First-principles data

compound  symmetry  system  method  surface energy [J/m²]
KRhSe2  R-3m  (11-20) surface, 7.7 Å film  r²SCAN  0.68